AlN(0001):H, reaction GaCH3(g) + H* → GaH(CH3)* (insertion in a surface bond) at a surface Al atom, fractional H surface coverage 0.75, slab supercell with 1.00 nm² surface area per side; r²SCAN+rVV10 (remark: the saddle may be that of another motion); R(Ga-Al) in the transition-state geometry, new bond: 2.66 angstrom; R(Ga-H) in the transition-state geometry, new bond: 1.56 angstrom; TS bond length of the Al–H bond that is cleaved: 3.12 angstrom; lower bound on the imaginary mode frequency at the first-order saddle point: 124 cm-1